Calculated properties

With CCSD(T)//ωB97X-D3(BJ), we obtain for the gas-phase protolysis SiCl(CH3)3 + PH3 → CH3SiCl(CH3)PH2 + CH4 (remark: the same calculation in ωB97M-V missed its lab check on activation energies) an activation enthalpy ΔH‡ at 298 K for the singlet pathway from isolated reactants of 280.0 kJ/mol.